First-principles data

unsupported (110) nanosheet comprising 4 cationic layers of t-HfO$_{2}$ (P42/nmc), Miller indices based on a 3.6 × 3.6 × 5.2 Å unit cell, in-plane lattice constants relaxed with symmetry imposed, areas taken before relaxation, unpassivated by one-shot HSE06 on r2SCAN+rVV10 orbitals and geometries (remark: this method missed its lab check; keeps its phase only while its symmetry is held; the k-mesh can miss a band edge) => E$_{vac}$ − E$_{VBM}$(bulk) averaged over both surfaces 9.15 eV
unsupported (100) nanosheet comprising 6 cationic layers of orthorhombic Pca21-Hf$_{0.5}$Zr$_{0.5}$O$_{2}$, polar axis c, Hf and Zr in alternate planes, 1×2 cell, bare, doped with 2 N for O and 1 O vacancy per 51 Å² cell, dopants in the outermost cation layer at the face with the lower vacuum level before doping by one-shot HSE06 on r2SCAN+rVV10 orbitals and geometries (remark: not checked against measurements; the doped film is only metastable; the k-mesh can miss a band edge) => ionisation energy (face with the higher vacuum level before doping) 8.00 eV, ionisation energy (face with the lower vacuum level before doping) 7.93 eV, electron affinity (face with the higher vacuum level before doping) 2.98 eV, electron affinity (face with the lower vacuum level before doping) 2.91 eV, theoretical bandgap (counting any surface states) 5.02 eV
M-phase (P21/c) ZrO$_{2}$ (111) film with 5 layers of metal ions and vacuum on both sides, 2 O replaced by 2 F apiece on each surface per 49 Å² cell by one-shot HSE06 on r2SCAN+rVV10 orbitals and geometries (remark: this method missed its lab check; the k-mesh can miss a band edge) => E$_{vac}$ − E$_{VBM}$(bulk) averaged over both surfaces 9.19 eV